Simulation summary

compound, space group, case, functional, result, observed
monoclinic AlSbO4 (aluminum antimonate), "P2/c, monoclinic", -, PBEsol, lowest zone-centre optic mode frequency (negative when imaginary) 172.5 cm^-1; ⟨ε_∞⟩ 4.188; mean long-wavelength refractive index 2.046, -
tetragonal Cu3Sc2Zr, "P4/mmm, tetragonal", -, PBEsol, lowest zone-centre optic mode frequency (negative when imaginary) 86.76 cm^-1, -
inverse Heusler Mn2RuSn, "F-43m, cubic", "-1.5% biaxial strain in the (111) plane, other dimensions held", SevenNet-l3i5 (machine-learned potential), lowest zone-centre optic mode frequency (negative when imaginary) 127.8 cm^-1, -
cubic SnS2 (tin disulfide), "Fd-3m, cubic", -, HSE06, lowest zone-centre optic mode frequency (negative when imaginary) 64.14 cm^-1, -
orthorhombic ordered Hg0.5Zn0.5Se, "Pmc2_1, orthorhombic", -, PET-OMat-S (machine-learned potential), lowest zone-centre optic mode frequency (negative when imaginary) 22.62 cm^-1, -
double perovskite Ba2NbO6Sc, -, -, PBEsol, lowest zone-centre optic mode frequency (negative when imaginary) 81.75 cm^-1, -
tetragonal Cd2Cl7Tl3, "I4/mmm, tetragonal", -, SevenNet-0 (machine-learned potential), lowest zone-centre optic mode frequency (negative when imaginary) -27.22 cm^-1, -
orthorhombic Bi3SbY4, "Cmmm, orthorhombic", -, HSE06, lowest zone-centre optic mode frequency (negative when imaginary) 51.81 cm^-1, -
tetragonal CaP2Ru2, "I4/mmm, tetragonal", -, r²SCAN, lowest zone-centre optic mode frequency (negative when imaginary) 159.7 cm^-1, -
ZrTiNi, P4/nmm, -, PET-OMat-S (machine-learned potential), lowest zone-centre optic mode frequency (negative when imaginary) 70.89 cm^-1, -
beta-NaFeO2-type zinc germanium nitride, -, "+2% uniaxial strain along [100], other dimensions held", PBEsol, lowest zone-centre optic mode frequency (negative when imaginary) 126.0 cm^-1; ⟨ε_∞⟩ 6.171; mean long-wavelength refractive index 2.484, "ZnGeN2 (Pna21): refractive index = 2.34 (film, at 632.8 nm, in the basal plane, TM guided mode, assumed to be n_y)"
tetragonal CuZn2Zr3, "P4/mmm, tetragonal", -, PBEsol, lowest zone-centre optic mode frequency (negative when imaginary) 93.86 cm^-1, -
cubic F6YZr, "Fm-3m, cubic", +0.5% uniaxial strain along [110], r²SCAN, lowest zone-centre optic mode frequency (negative when imaginary) 50.10 cm^-1, -
monoclinic LiSO3F (lithium fluorosulfonate), "C2/m, monoclinic", "+1.5% biaxial strain in the (001) plane, other dimensions held", HSE06+D3(BJ), lowest zone-centre optic mode frequency (negative when imaginary) 15.56 cm^-1, -
orthorhombic ordered CdSe0.5Te0.5, "Pmm2, orthorhombic", -, PBEsol, lowest zone-centre optic mode frequency (negative when imaginary) 26.27 cm^-1; mean phonon thermal conductivity κ_ph at a temperature of 300 K 3.607 W/m-K; isotropic average of the lattice thermal conductivity tensor at room temperature in the absence of isotopic disorder 3.649 W/m-K, -
TiSiO4, Cmmm, at 5 GPa, r²SCAN, lowest zone-centre optic mode frequency (negative when imaginary) 144.5 cm^-1; mean phonon thermal conductivity κ_ph at a temperature of 300 K 31.84 W/m-K; isotropic average of the lattice thermal conductivity tensor at room temperature in the absence of isotopic disorder 32.15 W/m-K, -